Computed values

amorphous Si54Ge46 oxide | r2SCAN meta-GGA (remark: a learned potential made the glass) | DC dielectric constant: 4.424
amorphous Ta72W28 oxide | r2SCAN meta-GGA (remark: a learned potential made the glass) | DC dielectric constant: 16.977
non-crystalline Zr0.79Hf0.21O2 | r2SCAN meta-GGA (remark: a learned potential made the glass) | DC dielectric constant: 23.146
non-crystalline Ga19Ge25Se46Te10 | r2SCAN meta-GGA (remark: a learned potential made the glass) | DC dielectric constant: 15.890
non-crystalline B0.63Sr0.37O1.315 | r2SCAN meta-GGA (remark: a learned potential made the glass) | DC dielectric constant: 8.113
amorphous Al34Hf34Y32 oxynitride with 32% N | r2SCAN meta-GGA (remark: a learned potential made the glass) | DC dielectric constant: 16.919
non-crystalline Ge31Se52Te17 | r2SCAN meta-GGA (remark: a learned potential made the glass) | DC dielectric constant: 10.859
non-crystalline Si0.59Ca0.18Mg0.15B0.08OxNy (N/(N+O) = 0.58) | r2SCAN meta-GGA (remark: a learned potential made the glass) | DC dielectric constant: 9.716
non-crystalline Zr0.65Hf0.22Al0.13O1.935 | r2SCAN meta-GGA (remark: a learned potential made the glass) | DC dielectric constant: 20.044
non-crystalline Si0.56N0.44 (2.637 g/cc) | r2SCAN meta-GGA (remark: a learned potential made the glass) | DC dielectric constant: 10.506
non-crystalline Si0.45Li0.29La0.17B0.09O1.435 | r2SCAN meta-GGA (remark: a learned potential made the glass) | DC dielectric constant: 8.198
non-crystalline Ta0.72Si0.28O2.36 | r2SCAN meta-GGA (remark: a learned potential made the glass) | DC dielectric constant: 12.363
amorphous In62Ge25Al8Sn5 oxide | r2SCAN meta-GGA (remark: a learned potential made the glass) | DC dielectric constant: 13.837
non-crystalline As33Ge36Se31 | r2SCAN meta-GGA (remark: a learned potential made the glass) | DC dielectric constant: 18.026
non-crystalline Ge28S56Se16 | r2SCAN meta-GGA (remark: a learned potential made the glass) | DC dielectric constant: 5.778
non-crystalline As23Se36Te41 | r²SCAN+rVV10 (remark: a learned potential made the glass) | relative permittivity εr (static): 26.2
non-crystalline Zn0.58In0.18W0.13Zr0.11O1.46 | r2SCAN meta-GGA (remark: a learned potential made the glass) | DC dielectric constant: 16.657
non-crystalline Al0.58B0.42OxNy (N/(N+O) = 0.24) | r2SCAN meta-GGA (remark: a learned potential made the glass) | DC dielectric constant: 7.409
non-crystalline Si0.72Ba0.19Mg0.09OxNy (N/(N+O) = 0.59) | r2SCAN meta-GGA (remark: a learned potential made the glass) | DC dielectric constant: 9.138
non-crystalline Ge5Sb33Te62 | r2SCAN meta-GGA (remark: a learned potential made the glass) | DC dielectric constant: 43.918
non-crystalline Si0.7Sr0.21Al0.09OxNy (N/(N+O) = 0.51) | r2SCAN meta-GGA (remark: a learned potential made the glass) | DC dielectric constant: 9.809
non-crystalline Si0.57Mg0.37B0.06OxNy (N/(N+O) = 0.54) | r2SCAN meta-GGA (remark: a learned potential made the glass) | DC dielectric constant: 8.277
non-crystalline Sn0.6Zn0.22In0.12Zr0.06O1.72 | r2SCAN meta-GGA (remark: a learned potential made the glass) | DC dielectric constant: 14.546
glassy (ZnO)₀.₇₆₈(In₂O₃)₀.₀₇₉(Ga₂O₃)₀.₀₅₁(SnO₂)₀.₁₀₂ | r2SCAN meta-GGA (remark: a learned potential made the glass) | DC dielectric constant: 13.288